GGA-PBE predicts that tetragonal cupric oxide(101) [#131] (5.1 Å film) has a vacuum work function of 5.6 eV. As measured, CuO (C2/c) has a work function of 5.34 eV (photoelectric threshold of semiconductor, surface possibly not fully clean).